2H-MoS2 [P63/mmc], Cl on S's site next to interstitial H, 2H polytype, at the measured lattice, charge 0, Cs symmetry, atom: the defect's H, with 1 Mo and 1 Cl as neighbours
functional: r²SCAN
Mo–H–Cl bond angle: 157 degrees